First-principles data

formula; space group; case; theory; remark; result
HfSiO4; I41/amd; Ni on Hf's site, charge 0, spin 1, about C1 symmetry, nucleus: O with 1 Si at 1.63 Å, 1 Hf at 2.06 Å and 1 Ni at 2.14 Å, 2.14 Å from the atom with the most spin; DD-PBE0 on HSE06 geometries; -; "¹⁷O Fermi contact term -16.3 MHz; ¹⁷O anisotropic hfi parameter (A∥ − a)/2 -3.80 MHz; Voronoi spin population of the atom 0.033 electrons"
reaction Mo(PhEt)2* → Mo(PhEt)* + PhEt* on Mo(110) precovered with 9.1 NH per nm²; -; 1.75 nm² cell, PhEt: ethylbenzene; rev-vdW-DF2; "this method missed its lab check on clean surfaces' barriers; the program warned about an electronic state; the layer has a lower arrangement that the search missed; the path may rise further; only an estimate, as no saddle converged"; forward activation barrier from the adsorbed reactant 1.64 eV
alpha-GaN; -; (V(N) + Ca(Ga)) complex, charge 0, atom: Ga with 3 N at 1.92 to 1.96 Å, 1.9 Å from the defect; PBEsol ΔSCF on r2SCAN geometries; such values missed their lab check, which had only other elements; Ga 2p XPS chemical shift relative to the defect-free host 0.20 eV
the gas-phase dissociative electron attachment e⁻ + ScH(OiPr)2 → ScH(OiPr) + OiPr⁻; -; -; ωB97M-V//ωB97X-D3(BJ); not checked against measurements; thermodynamic energy threshold E_thr at 0 K 3.36 eV